Calculated properties

Within DFT-r2SCAN, PdZr3S6 (R-3) is found to have an average volume of palladium atoms by Bader partitioning of 16.8 Å^3, an average volume of zirconium atoms by Bader partitioning of 12.5 Å^3 and an average volume of sulfur atoms by Bader partitioning of 25.8 Å^3.

HfTiIr (Imma) was studied in DFT-r2SCAN, where its average volume of hafnium atoms by Bader partitioning equals 15.3 Å^3, its average volume of titanium atoms by Bader partitioning equals 11.7 Å^3 and its average volume of iridium atoms by Bader partitioning equals 24.5 Å^3.

Within r2SCAN+rVV10, RbLaTeSe (R3m) is found to have an average volume of rubidium atoms by Bader partitioning of 29.8 Å^3, an average volume of lanthanum atoms by Bader partitioning of 23.3 Å^3, an average volume of tellurium atoms by Bader partitioning of 51.3 Å^3 and an average volume of selenium atoms by Bader partitioning of 43.2 Å^3.

Sc2RuZn3 (P63/mmc) was studied in DFT-r2SCAN, where its average volume of scandium atoms by Bader partitioning equals 11.8 Å^3, its average volume of ruthenium atoms by Bader partitioning equals 23.6 Å^3 and its average volume of zinc atoms by Bader partitioning equals 16.6 Å^3.

Rb2ICl (R-3m) was studied in r2SCAN+rVV10, where its average volume of rubidium atoms by Bader partitioning equals 29.8 Å^3, its average volume of iodine atoms by Bader partitioning equals 61.4 Å^3 and its average volume of chlorine atoms by Bader partitioning equals 41.6 Å^3.

LaMgIn2 (Cmcm) was studied in DFT-r2SCAN, where its average volume of lanthanum atoms by Bader partitioning equals 26.5 Å^3, its average volume of magnesium atoms by Bader partitioning equals 8.7 Å^3 and its average volume of indium atoms by Bader partitioning equals 36.4 Å^3.

Li2GaVO4 (P-1) was studied in r2SCAN+U, where its average volume of lithium atoms by Bader partitioning equals 3.0 Å^3, its average volume of gallium atoms by Bader partitioning equals 6.9 Å^3, its average volume of vanadium atoms by Bader partitioning equals 7.7 Å^3 and its average volume of oxygen atoms by Bader partitioning equals 12.8 Å^3.

Within DFT-r2SCAN, Co6Ni8Pt (R-3) is found to have an average volume of cobalt atoms by Bader partitioning of 10.5 Å^3, an average volume of nickel atoms by Bader partitioning of 10.7 Å^3 and an average volume of platinum atoms by Bader partitioning of 16.3 Å^3.

BaMg5In7 (Imm2) was studied in DFT-r2SCAN, where its average volume of barium atoms by Bader partitioning equals 28.9 Å^3, its average volume of magnesium atoms by Bader partitioning equals 8.8 Å^3 and its average volume of indium atoms by Bader partitioning equals 36.7 Å^3.

Ga2BiP (I-42d) was studied in r2SCAN+rVV10, where its average volume of gallium atoms by Bader partitioning equals 18.3 Å^3, its average volume of bismuth atoms by Bader partitioning equals 36.6 Å^3 and its average volume of phosphorus atoms by Bader partitioning equals 26.8 Å^3.

CaLaPd2In4 (Amm2) was studied in DFT-r2SCAN, where its average volume of calcium atoms by Bader partitioning equals 14.7 Å^3, its average volume of lanthanum atoms by Bader partitioning equals 23.5 Å^3, its average volume of palladium atoms by Bader partitioning equals 24.0 Å^3 and its average volume of indium atoms by Bader partitioning equals 25.1 Å^3.

CaP2S6 (C2/c) was studied in DFT-r2SCAN, where its average volume of calcium atoms by Bader partitioning equals 14.4 Å^3, its average volume of phosphorus atoms by Bader partitioning equals 10.5 Å^3 and its average volume of sulfur atoms by Bader partitioning equals 29.9 Å^3.

Within DFT-r2SCAN, Ag5Al (Pmmn) is found to have an average volume of silver atoms by Bader partitioning of 17.8 Å^3 and an average volume of aluminum atoms by Bader partitioning of 12.0 Å^3.

Within DFT-r2SCAN, superhydrous phase B (Mg10Si3O14(OH)4) (Pnnm) is found to have an average volume of magnesium atoms by Bader partitioning of 4.5 Å^3, an average volume of hydrogen atoms by Bader partitioning of 1.5 Å^3, an average volume of silicon atoms by Bader partitioning of 2.8 Å^3 and an average volume of oxygen atoms by Bader partitioning of 13.9 Å^3.

CaSbF5 (P21/c) was studied in DFT-r2SCAN, where its average volume of calcium atoms by Bader partitioning equals 11.9 Å^3, its average volume of antimony atoms by Bader partitioning equals 17.9 Å^3 and its average volume of fluorine atoms by Bader partitioning equals 14.4 Å^3.

Within r2SCAN+rVV10, FrKTe4 (P4/mmm) is found to have an average volume of francium atoms by Bader partitioning of 44.0 Å^3, an average volume of potassium atoms by Bader partitioning of 22.8 Å^3 and an average volume of tellurium atoms by Bader partitioning of 41.5 Å^3.